DFT results

Within RPBE//rev-vdW-DF2, the fragmentation of the adsorbed aluminum amidinate Al(Me-amd)(CH3) into Al(Me-amd)* + CH3* on Al3Sc(111) terminated by a layer of aluminum and scandium atoms (Me-amd: N,N'-dimethylacetamidinate) is found to have an E_TS − E_IS, with the adsorbed reactant as initial state of 0.91 eV.

the reaction TaCp2* → Ta(cyclo[CCHCHCHCH])(Cp)* + H* on Si-terminated TaSi2(10-12) was studied in r2SCAN+rVV10//rev-vdW-DF2 (remark: the same calculation in rev-vdW-DF2 missed its lab check; the surface itself rearranges), where its E_TS − E_IS, with the adsorbed reactant as initial state equals 0.45 eV.

Within RPBE//rev-vdW-DF2, the reaction Al(Me-amd)Cl2* → Al(Me-amd)Cl* + Cl* on Al-terminated RuAl(100) (Me-amd: N,N'-dimethylacetamidinate) is found to have an E_TS − E_IS, with the adsorbed reactant as initial state of 0.44 eV and a transition-state energy relative to the gas-phase reactant of -0.41 eV.

the reaction CH2* → CH* + H* on Si-terminated ZrSi2(021) (axes c < a < b) was studied in rev-vdW-DF2 (remark: this method missed its lab check), where its E_TS − E_IS, with the adsorbed reactant as initial state equals 0.76 eV.

the formation of AlBr2* and N(CH3)2* from Al(N(CH3)2)Br2* on the Al-terminated γ-TiAl(110) slab was studied in rev-vdW-DF2 (remark: this method missed its lab check), where its E_TS − E_IS, with the adsorbed reactant as initial state equals 0.84 eV and its transition-state energy relative to the gas-phase reactant equals -1.67 eV.

Al(CH3)2F* → Al(CH3)F* + CH3* on Al/Ni-terminated NiAl(110) was studied in optB88-vdW//rev-vdW-DF2 (remark: the same calculation in rev-vdW-DF2 missed its lab check), where its E_TS − E_IS, with the adsorbed reactant as initial state equals 0.29 eV and its transition-state energy relative to the gas-phase reactant equals -1.06 eV.

the reaction Mo(PhMe)2* → Mo(PhMe)* + PhMe* on Mo(110) was studied in optB88-vdW//rev-vdW-DF2 (remark: the same calculation in rev-vdW-DF2 missed its lab check; the path may rise further; only an estimate, as no saddle converged), where its E_TS − E_IS, with the adsorbed reactant as initial state equals 1.14 eV and its transition-state energy relative to the gas-phase reactant equals -0.80 eV.

Within optB88-vdW//rev-vdW-DF2, chlorine transfer from adsorbed CH3Cl to the N-terminated ε-TaN(10-11) surface to form adsorbed CH3 (remark: the same calculation in rev-vdW-DF2 missed its lab check) is found to have an E_TS − E_IS, with the adsorbed reactant as initial state of 0.19 eV and a transition-state energy relative to the gas-phase reactant of -1.00 eV.

the reaction CH2C(CH2)O* → CH2C(CH)O* + H* on Cu(111) was studied in optB88-vdW//rev-vdW-DF2 (remark: the same calculation in rev-vdW-DF2 missed its lab check), where its E_TS − E_IS, with the adsorbed reactant as initial state equals 1.76 eV.

Within optB88-vdW//rev-vdW-DF2, the elementary step acac* → CH3CCHC(CH3)O* + O* on CoSi(100) terminated by both Co and Si (acac: acetylacetonate) (remark: the same calculation in rev-vdW-DF2 missed its lab check; the barrier may be too low, as DFT didn't follow the whole path) is found to have an E_TS − E_IS, with the adsorbed reactant as initial state of 0.85 eV.

the reaction Ru(C2H5)(CO)* → Ru(CO)* + C2H5* on Ru(0001) was studied in r2SCAN+rVV10//rev-vdW-DF2 (remark: the same calculation in rev-vdW-DF2 missed its lab check), where its E_TS − E_IS, with the adsorbed reactant as initial state equals 0.60 eV.

the splitting of surface-bound MoOBr3 into surface-bound MoOBr2 and one bromine adatom on the molybdenum/silicon-terminated (110) face of tetragonal MoSi2 was studied in RPBE//rev-vdW-DF2, where its E_TS − E_IS, with the adsorbed reactant as initial state equals 0.18 eV.

CH3CH(CH3)CH3* → CH3CH(CH2)CH3* + H* on Al/Rh-terminated RhAl(110) was studied in optB88-vdW//rev-vdW-DF2 (remark: the same calculation in rev-vdW-DF2 missed its lab check), where its E_TS − E_IS, with the adsorbed reactant as initial state equals 1.04 eV and its transition-state energy relative to the gas-phase reactant equals 0.47 eV.

the reaction Ti(NH2)Cl* → TiCl* + NH2* on N/Ti-terminated TiN(100) was studied in optB88-vdW//rev-vdW-DF2 (remark: the same calculation in rev-vdW-DF2 missed its lab check), where its E_TS − E_IS, with the adsorbed reactant as initial state equals 2.04 eV.

SiH2CH2CHCH2* → CH2CHCH2* + SiH2* on Si-terminated CoSi2(111) was studied in optB88-vdW//rev-vdW-DF2 (remark: the same calculation in rev-vdW-DF2 missed its lab check), where its E_TS − E_IS, with the adsorbed reactant as initial state equals 0.25 eV.

the reaction (EtCp)* → cyclo[C(CHCH3)CHCHCHCH]* + H* on Al/Ir-terminated IrAl(110) was studied in RPBE//rev-vdW-DF2, where its E_TS − E_IS, with the adsorbed reactant as initial state equals 0.40 eV.